Task: estimate the r²SCAN+rVV10 result for NdBr₃ (Cmcm) (at 300 kelvin).
Answer: frequency at 50% cumulative lattice thermal conductivity for 100 nm grains 50 cm^-1 and frequency at 90% cumulative lattice thermal conductivity for 100 nm grains 124 cm^-1

Q: What does DFT-r2SCAN give for GaCr₃TiSe₈ (R3m) (at 600 kelvin)?
A: The frequency at 50% cumulative lattice thermal conductivity for 100 nm grains is 51 cm^-1 and the frequency at 90% cumulative lattice thermal conductivity for 100 nm grains is 103 cm^-1.

Q: What does DFT-r2SCAN give for AcOBr (P4/nmm) (at 300 K)?
A: The frequency at 50% cumulative lattice thermal conductivity for 100 nm grains is 69 cm^-1 and the frequency at 90% cumulative lattice thermal conductivity for 100 nm grains is 323 cm^-1.

Q: What does DFT-r2SCAN give for Sr2H3I (P-3m1) (at 300 K)?
A: The frequency at 50% cumulative lattice thermal conductivity for 100 nm grains is 61 cm^-1 and the frequency at 90% cumulative lattice thermal conductivity for 100 nm grains is 119 cm^-1.

Task: estimate the DFT-r2SCAN result for Y₂GeO₅ (Pnma) (at 300 kelvin).
Answer: frequency at 50% cumulative lattice thermal conductivity for 100 nm grains 85 cm^-1 and frequency at 90% cumulative lattice thermal conductivity for 100 nm grains 214 cm^-1

Task: estimate the DFT-r2SCAN result for Sr₆AlIr₂O₁₂ (C2/m) (at 600 kelvin).
Answer: frequency at 50% cumulative lattice thermal conductivity for 100 nm grains 66 cm^-1 and frequency at 90% cumulative lattice thermal conductivity for 100 nm grains 225 cm^-1

Task: estimate the DFT-r2SCAN result for ilmenite NaBiO₃ (at 600 kelvin).
Answer: frequency at 50% cumulative lattice thermal conductivity for 100 nm grains 58 cm^-1 and frequency at 90% cumulative lattice thermal conductivity for 100 nm grains 179 cm^-1

Task: estimate the DFT-r2SCAN result for beta-FeP4 (C2/c) (at 300 K).
Answer: frequency at 50% cumulative lattice thermal conductivity for 100 nm grains 165 cm^-1 and frequency at 90% cumulative lattice thermal conductivity for 100 nm grains 281 cm^-1

Q: What does DFT-r2SCAN give for Gd₇LuO₁₂ (I2₁2₁2₁) (at 600 kelvin)?
A: The frequency at 50% cumulative lattice thermal conductivity for 100 nm grains is 56 cm^-1 and the frequency at 90% cumulative lattice thermal conductivity for 100 nm grains is 131 cm^-1.

Task: estimate the r²SCAN+U result for NiTi₂O₅ (Cmcm) (at 300 kelvin).
Answer: frequency at 50% cumulative lattice thermal conductivity for 100 nm grains 101 cm^-1 and frequency at 90% cumulative lattice thermal conductivity for 100 nm grains 342 cm^-1

Task: estimate the r²SCAN+rVV10 result for InBr3 (C2/m) (at 300 K).
Answer: frequency at 50% cumulative lattice thermal conductivity for 100 nm grains 34 cm^-1 and frequency at 90% cumulative lattice thermal conductivity for 100 nm grains 84 cm^-1

Q: What does r²SCAN+U give for MnHf₄(PO₄)₆ (R3̄) (at 300 kelvin)?
A: The frequency at 50% cumulative lattice thermal conductivity for 100 nm grains is 56 cm^-1 and the frequency at 90% cumulative lattice thermal conductivity for 100 nm grains is 176 cm^-1.